{"compound": "transition state of the gas-phase reaction HfCp2Cl2 + B(OH)(OSiH3)2 → Hf(OB(OSiH3)2)CpCl2 + CpH", "system": "singlet path; second reactant: a molecular model of boron's hydroxyl; surface modeled: silica", "method": "ωB97X-D3(BJ)", "H···C separation in the nascent bond [Å]": 1.36, "Mayer's bond order for the nascent hydrogen-carbon bond": 0.54}
{"compound": "gas-phase protonolysis TS for AlH(CH3)2 + CH3OH → AlH(CH3O)(CH3) + CH4", "system": "along the singlet reaction coordinate", "method": "ωB97X-D3(BJ)", "H···C separation in the nascent bond [Å]": 1.48, "Mayer's bond order for the nascent hydrogen-carbon bond": 0.38}
{"compound": "transition state of the gas-phase reaction Hf(MeCp)2(CH3)2 + Si(NH2)4 → Hf(NHSi(NH2)3)(MeCp)2(CH3) + CH4", "system": "singlet path; second reactant: a molecular model of an amino group; surface modeled: silicon nitride", "method": "ωB97X-D3(BJ)", "H···C separation in the nascent bond [Å]": 1.42, "Mayer's bond order for the nascent hydrogen-carbon bond": 0.44}
{"compound": "the product complex of the gas-phase protolysis Ru(EtCp)(dmpd) + CH3OH → Ru(CH3O)(dmpd) + EtCpH", "system": "singlet; EtCpH: 1-ethylcyclopentadiene, dmpd: 2,4-dimethylpentadienyl", "method": "ωB97X-D3(BJ)", "H–C separation for the bond created by the reaction [Å]": 1.10, "Mayer bond order of the new H–C bond made by the reaction": 0.92}
{"compound": "the product complex of the gas-phase protolysis Pt(MeCp)(CH3)3 + HCOOH → Pt(HCOO)(CH3)3 + MeCpH", "system": "singlet; MeCpH: 1-methylcyclopentadiene", "method": "ωB97X-D3(BJ)", "H–C separation for the bond created by the reaction [Å]": 1.10, "Mayer bond order of the new H–C bond made by the reaction": 0.92}
{"compound": "encounter complex of Zn(C2H5)2 and CH3CH(CH3)OH in the gas-phase protolysis yielding Zn(CH3CH(CH3)O)(C2H5) and C2H6", "system": "singlet spin state", "method": "ωB97X-D3(BJ)", "H–C separation for the bond created by the reaction [Å]": 3.02, "Mayer bond order of the new H–C bond made by the reaction": 0.00}
{"compound": "transition structure for gas-phase silyl-group transfer between Zn(C2H5)2 and SiHCl3 to form Zn(SiCl3)(C2H5) and C2H6", "system": "along the singlet reaction coordinate", "method": "ωB97X-D3(BJ)", "H···C separation in the nascent bond [Å]": 1.45, "Mayer's bond order for the nascent hydrogen-carbon bond": 0.31}
{"compound": "product complex of the gas-phase protolysis WH2Cp2 + N2H4 → WH2(NH2NH)Cp + CpH", "system": "singlet spin state", "method": "ωB97X-D3(BJ)", "H–C separation for the bond created by the reaction [Å]": 1.11, "Mayer bond order of the new H–C bond made by the reaction": 0.93}
{"compound": "transition state of the gas-phase reaction CoCp2 + Si(NH2)4 → Co(NHSi(NH2)3)Cp + CpH", "system": "quartet path; second reactant: a molecular model of an amino group; surface modeled: silicon nitride", "method": "ωB97X-D3(BJ)", "remark": "another of the model's groups binds in the highest saddle, which may lie too low", "H···C separation in the nascent bond [Å]": 1.29, "Mayer's bond order for the nascent hydrogen-carbon bond": 0.61}
{"compound": "product complex (PC) for Pt(CH2CHCH2)2 + HCl → Pt(CH2CHCH2)Cl + CH3CHCH2 (protolysis, gas phase)", "system": "singlet spin state", "method": "ωB97X-D3(BJ)", "H–C separation for the bond created by the reaction [Å]": 1.10, "Mayer bond order of the new H–C bond made by the reaction": 0.96}
{"compound": "product complex (PC) for Pt(CH2CHCH2)2 + HCOOH → Pt(CH2CHCH2)(HCOO) + CH3CHCH2 (protolysis, gas phase)", "system": "singlet spin state", "method": "ωB97X-D3(BJ)", "H–C separation for the bond created by the reaction [Å]": 1.10, "Mayer bond order of the new H–C bond made by the reaction": 0.96}
{"compound": "the product complex of the gas-phase protolysis Ir(EtCp)(chd) + CH3OH → Ir(CH3O)(chd) + EtCpH", "system": "singlet; EtCpH: 1-ethylcyclopentadiene, chd: 1,3-cyclohexadiene", "method": "ωB97X-D3(BJ)", "H–C separation for the bond created by the reaction [Å]": 1.10, "Mayer bond order of the new H–C bond made by the reaction": 0.93}
{"compound": "product complex of the gas-phase protolysis Pt(MeCp)(CH3)3 + N2H4 → Pt(NH2NH)(CH3)3 + MeCpH", "system": "singlet; MeCpH: 1-methylcyclopentadiene", "method": "ωB97X-D3(BJ)", "H–C separation for the bond created by the reaction [Å]": 1.10, "Mayer bond order of the new H–C bond made by the reaction": 0.90}
{"compound": "intermediate complex in the gas-phase conversion of Rh(CH2CHCH2)(CO)2 and SiH4 into Rh(SiH3)(CO)2 and CH3CHCH2", "system": "S = 0, its only reacting bonds being the original Rh–C and the newly formed Rh–Si", "method": "ωB97X-D3(BJ)", "H–C separation for the bond created by the reaction [Å]": 2.65, "Mayer bond order of the new H–C bond made by the reaction": 0.00}
{"compound": "the transition state of the gas-phase addition MoO2Br2 + HCHO → Mo(HCOO)(OH)Br2", "system": "singlet path, step 2 of 2", "method": "ωB97X-D3(BJ)", "hydrogen–carbon distance for the bond that the reaction cleaves [Å]": 1.47, "MBO(H–C) for the bond broken during the reaction": 0.48, "H–O separation for the bond created by the reaction [Å]": 1.32, "Mayer bond order of the new H–O bond made by the reaction": 0.44, "C–O separation for the bond created by the reaction [Å]": 1.33, "Mayer bond order of the new C–O bond made by the reaction": 1.04}
{"compound": "gas-phase reaction Al(CH3)3 + B(OH)(OSiH3)2 → Al(OB(OSiH3)2)(CH3)2 + CH4", "system": "second reactant: a molecular model of boron's hydroxyl; surface modeled: silica", "method": "ωB97X-D3(BJ)", "length of the new hydrogen–carbon bond in the second reaction product [Å]": 1.10, "Mayer bond order of the new H-C bond in the second product": 1.00}